Simulation summary

Q: What does ωB97M-V/C-PCM//B3LYP-D4 give for the reaction of the F⁻ anion with Sn(OH)$_{3}$–OSn(OH)$_{3}$ (model compound for SnO$_{2}$) that cleaves the Sn–O linkage in water (3 further explicit waters, etchant at 1 mol/L, a path on which the metal first binds the new group) (remark: this method missed its lab check; the change with temperature is unreliable; another path, with a much lower barrier, may be taken instead; the metal has fewer neighbors than in many solids, so may react far more easily than its film; the metal may hold too few waters; ωB97M-V's barriers on metals are below measured ones; forms with a further bridge, which can be much lower, were left out)?
A: The log10 of the pseudo-first-order Eyring rate constant per bond in s⁻¹ at 80 °C and 1 mol/L etchant is 6.5.

Task: estimate the RPBE//r2SCAN+rVV10 result for the reaction O-H* + SiH3(NiPr2) → O-SiH2(NiPr2)* + H2 (first ligand exchange) on OH-terminated amorphous SiO$_{2}$ (4.1 OH nm⁻²) (1.45 nm² cell) (remark: r2SCAN+rVV10 missed its lab check on barriers; includes a rearrangement after desorption; one patch of a glass that a learned potential made).
Answer: effective barrier with desorption included (largest climb from any state to a later one along the reaction path) 1.71 eV

Task: estimate the r2SCAN meta-GGA result for C on N's site in InAl7N8 [Cm] (an ordered alloy, on the 2a site with 4 Al neighbours at a mean 1.92 Å) (remark: the spin is unsure; this charge state isn't settled).
Answer: on-site magnetic moment of C in the +4 charge state, integrated over the PAW sphere 0.22 μ_B, on-site magnetic moment of C in the +1 charge state, integrated over the PAW sphere 0.60 μ_B and on-site magnetic moment of C in the 0 charge state, integrated over the PAW sphere 0.32 μ_B

Q: What does HSE06 on r2SCAN geometries give for a Ga atom (bonded to 4 O; 3.42 Å from the defect) at interstitial H (charge -1; as a hydroxyl; nearest metals Ga at 2.5 Å, Ga at 2.7 Å, In at 2.7 Å, Ga at 3.3 Å and Zn at 3.3 Å) in amorphous InGaZnO4 of low density (5.24 g/cm³) (remark: such values missed their lab check; a learned potential made the glass; metals trap two of the electrons, and in HSE06 such forms are almost never as stable as charge +1; includes a lasting rearrangement of the glass)?
A: The ⁷¹Ga QCC (C_Q) is 15.3 MHz.

Task: estimate the HSE06 on r2SCAN geometries result for an O atom (bonded to 3 In; 2.66 Å from the defect) at interstitial H (charge +1; as a hydroxyl; nearest metals Zn at 2.4 Å, In at 2.5 Å, Zn at 2.5 Å, In at 2.6 Å and In at 2.6 Å) in amorphous In-Ga-Zn-O (In:Ga:Zn = 4:2:3) (remark: such values missed their lab check; a learned potential made the glass).
Answer: ¹⁷O quadrupolar coupling constant C_Q 6.31 MHz

Q: What does harmonic transition-state theory on optB88-vdW//rev-vdW-DF2 give for the reaction Mo(NH)F5* → MoNF5* + H* on Mo/N-terminated β-Mo2N(001) (remark: the same calculation in rev-vdW-DF2 missed its lab check on barriers)?
A: The log₁₀ of the forward rate constant k$_{f}$ (s⁻¹) at 200 °C is 5.9, the log₁₀ of the forward rate constant k$_{f}$ (s⁻¹) at 300 °C is 7.1, the log₁₀ of the forward rate constant k$_{f}$ (s⁻¹) at 400 °C is 7.9 and the lg(k$_{rev}$/s⁻¹) at 300 °C, site-normalised, unit coverages is 1.5.

Task: estimate the RPBE//rev-vdW-DF2 result for the reaction Ru(cymene)(chd)* → Ru(cymene)* + chd* on Ru(0001) precovered with 5.0 H per nm² (1.59 nm² cell, chd: 1,3-cyclohexadiene, cymene: p-cymene) (remark: the search may have missed a lower arrangement of the layer; the path may rise further; only an estimate, as no saddle converged; the reactant is unbound in this method, so this means little).
Answer: forward barrier E$_{a}$,fwd, referenced to the adsorbed reactant 1.03 eV

Q: What does r2SCAN+rVV10 give for a top Hf atom (originally bonded to already come out onto the surface, 6.3 Å from its site, and has 6 F) carrying 3 OCH3 (the surface has 3 F fewer) on fluorinated monoclinic HfO2(-111), with 18.3 F per nm² (in a rebuilt form of the surface, 1.31 nm² cell) (remark: includes a rearrangement of the surface; the surface has many rebuilt forms, and lower ones may exist; the surface is metastable, as it has a lower form)?
A: The Bader charge of the Hf atom is 2.75 e, the total Bader charge of the ligands is -1.80 e, the outward shift of the Hf atom is -1.30 angstrom, the bond length from the Hf atom to its nearest bonded surface atom is 2.15 angstrom and the no. of Hf-surface bonds left is 2.

Task: estimate the transition-state theory on RPBE//r2SCAN+rVV10 result for the reaction Al (adatom) + Ga (top layer) → Al (top layer) + Ga (adatom) (an adatom's exchange into the top layer) on clean GaSb(110) (1.58 nm² cell) (remark: not checked against measurements; its electronic state is in doubt).
Answer: log k (base 10, s⁻¹), 400 °C 8.7, log k (base 10, s⁻¹), 550 °C 9.5 and log k (base 10, s⁻¹), 700 °C 10.1

Task: estimate the DFT-LDA result for rutile-structured TiO$_{2}$ with Sr-for-Ti and F-for-O substitutions (1 and 2, respectively, per 8-f.u. supercell) (lowest arrangement found, stress-free, space group Imm2, the ideal rutile cell's axes a ≤ b) (remark: not checked against measurements; undoped rutile TiO2 comes out much too soft; includes local shifts around the defects).
Answer: mean Ti polar displacement ⟨u$_{a}$⟩ 0.014 angstrom, polar displacement parallel to b averaged over titanium sites 0.014 angstrom, mean Ti polar displacement ⟨u$_{c}$⟩ 0.000 angstrom and ionic polarisation using formal charges 4.4 μC/cm²

Task: estimate the HSE06 hybrid DFT result for a boron-for-sulfur substitution ($\mathrm{B_{S}}$) in 2H-S$_{2}$W (with the pure elements as reservoirs) (remark: not checked against measurements).
Answer: formation energy with the Fermi level at midgap 3.54 eV, energetically most favorable charge state, Fermi level halfway between VBM and CBM -1 e and defect formation energy at the valence band maximum (q = -1) 4.33 eV

Task: estimate the PBEsol Born charges result for the cell's unreacted N-H bonds (19, held in place) around the step N-H* + Hf(MeCp)2Me(OMe) → N-Hf(MeCp)2(OMe)* + CH4 on (0001)-oriented β-Si$_{3}$N$_{4}$ with 6.0 NH$_{2}$ and 6.0 NH surface species per nm² (1.5 nm² cell) (remark: not checked against measurements; rough, from few k-points).
Answer: total IR int. of their str. modes (before step, out-of-plane E-field) 226 km/mol

Task: estimate the LAK + Boltzmann transport result for fcc Ir(111) slab with one Cl adsorbate atom per surface supercell (102 Å² surface cell) (remark: the same calculation in r2SCAN missed its lab check).
Answer: drift-momentum loss fraction 1 − p on electron scattering (specular = 0) 0.667, slope of film resistivity versus inverse thickness per surface, thick-film limit 3.95 μΩ cm nm, diffuse surface scattering cross section per defect 19.4 Å² and increase in ρt over the clean surface, normalized to 1 defect per nm² 1.15 μΩ cm nm

Task: estimate the scalar-relativistic CCSD(T) result for a pair of neutral Mg and Tl atoms in vacuum (lowest electronic state found, spin-unrestricted) (remark: unlike r2SCAN's).
Answer: number of unpaired electrons (n$_{α}$ − n$_{β}$) at r = 1.8 Å 1

Q: What does scalar-relativistic CCSD(T) give for a pair of neutral Ne and Br atoms in vacuum (lowest electronic state found, relative to the separate atoms) (remark: not checked against measurements)?
A: The interaction potential at an internuclear distance of 1 Å is 56.27 eV, the interaction potential at an internuclear distance of 1.1 Å is 36.49 eV, the interaction potential at an internuclear distance of 1.2 Å is 24.60 eV, the interaction potential at an internuclear distance of 1.3 Å is 17.12 eV, the interaction potential at an internuclear distance of 1.4 Å is 12.11 eV and the interaction potential at an internuclear distance of 1.5 Å is 8.590 eV.

Task: estimate the scalar-relativistic MP2 result for a pair of neutral Mn and Zr atoms in vacuum (lowest electronic state found, head-on collision, by centre-of-mass energy) (remark: not checked against measurements; far from CCSD(T), as second order isn't enough).
Answer: closest-approach distance at 30 eV 1.184 angstrom

Task: estimate the optB88-vdW//r2SCAN+rVV10 result for the reaction MoCl5 → MoCl4* + Cl* at a full inhibitor layer of acetylacetone (enol) (bound by Hacac → C5H7O2* + ½ H2; 3.3 per nm²), less one molecule per cell, on clean Mo(110) surface (1.54 nm² cell) (remark: not checked against measurements).
Answer: reaction energy from the separated reactants to the adsorbed products -2.67 eV

Task: estimate the harmonic transition-state theory on r2SCAN+rVV10//rev-vdW-DF2 result for the reaction cyclo[CCCHCHCH]* → CCHCHCHC* on Sc/Si-terminated ScSi(010) (axes c < a < b) (remark: the same calculation in rev-vdW-DF2 missed its lab check on barriers).
Answer: log₁₀ of the forward rate constant k$_{f}$ (s⁻¹) at 200 °C 1.9, log₁₀ of the forward rate constant k$_{f}$ (s⁻¹) at 300 °C 3.8, log₁₀ of the forward rate constant k$_{f}$ (s⁻¹) at 400 °C 5.2 and log10(k$_{rev}$/s⁻¹) at 300 °C 8.8

Task: estimate the scalar-relativistic ωB97M-V result for a pair of neutral Pd and Pb atoms in vacuum (lowest electronic state found, head-on collision, by centre-of-mass energy) (remark: not checked against measurements).
Answer: closest-approach distance at 300 eV 1.014 angstrom, closest-approach distance at 1000 eV 0.759 angstrom and closest-approach distance at 3000 eV 0.557 angstrom

Task: estimate the PBE0-D3(BJ) result for the gas-phase reaction Rh(Me-amd)3 + NH3 → Rh(NH2)(Me-amd)2 + HMe-amd (Me-amd: N,N'-dimethylacetamidinato) (remark: not checked against measurements).
Answer: reaction enthalpy ΔH$_{r}$ at T = 298 K 119.4 kJ/mol and entropy of reaction, ΔS$_{rxn}$ (T = 298 K, P = 1 bar) 33 J/(mol K)

Q: What does harmonic transition-state theory on r2SCAN+rVV10//rev-vdW-DF2 give for the surface reaction CH$_{3}$CH$_{2}$OH_ads → CH$_{2}$CH$_{2}$OH_ads + H_ads on Rh(111) with 9.9 × 10¹⁴ cm⁻² of preadsorbed CO (1.01 nm² cell) (remark: the same calculation in rev-vdW-DF2 missed its lab check on clean surfaces' barriers; the slab's lower magnetic state isn't used)?
A: The log₁₀ of the forward rate constant k$_{f}$ (s⁻¹) at 200 °C is 4.4, the log₁₀ of the forward rate constant k$_{f}$ (s⁻¹) at 300 °C is 5.8, the log₁₀ of the forward rate constant k$_{f}$ (s⁻¹) at 400 °C is 6.8 and the lg(k$_{rev}$/s⁻¹) at 300 °C, site-normalised, unit coverages is 9.0.

Task: estimate the rev-vdW-DF2 result for CHNH* → CNH* + H* on the Ni/Si-terminated NiSi(010) surface (lattice parameters b < a < c) (remark: not checked against measurements).
Answer: reaction energy relative to isolated adsorbed species, without coadsorbate interactions 0.60 eV

Task: estimate the PBEsol on r2SCAN geometries result for an Ir atom dissolved interstitially in amorphous Cu$_{50}$Zr$_{50}$ (relaxed from the largest voids, mean over sites) (remark: not checked against measurements; a learned potential made the glass; some hops end in hardly any well; other atoms move most in some hops).
Answer: saddle-point energy of the lowest-barrier hop relative to bulk Ir -0.58 eV

Task: estimate the LAK on r2SCAN geometries result for an O atom (bonded to 3 In and 1 Ga; 3.39 Å from the defect) at interstitial H (charge +1; as a hydroxyl; nearest metals In at 2.6 Å, Ga at 2.6 Å, In at 2.6 Å, Ga at 2.6 Å and In at 2.9 Å) in amorphous In-Ga-Zn-O (In:Ga:Zn = 2:1:1) (remark: such values missed their lab check; a learned potential made the glass; includes a lasting rearrangement of the glass).
Answer: ¹⁷O quadrupolar coupling constant C_Q 2.11 MHz